According to DFT-r2SCAN, Y<sub>7</sub>ScO<sub>12</sub> [C2/c, #15] has a modulus of rigidity of 67 GPa and a Young's modulus of 176 GPa.